Simulation summary

Formula; Symmetry; Functional; Result
IrTi2V3; R-3m, rhombohedral; PET-MAD-S 1.6 (machine-learned potential); bulk modulus 165 GPa
AgAl4Pd3Y2; C222, orthorhombic; r2SCAN-L; density of states within about 0.4 eV of the Fermi level 0.599 states/eV per atom